First-principles data

compound & space group & method & result \\
\hline
LaYRu2Ge2Si4 & Amm2 & HISS & calculated bandgap energy 0.0 eV \\
Ga2At3 & I41/amd & DFT (PBEsol) & C11 39.52 GPa; C12 26.50 GPa; C13 10.86 GPa; C33 43.28 GPa; C44 -7.75 GPa \\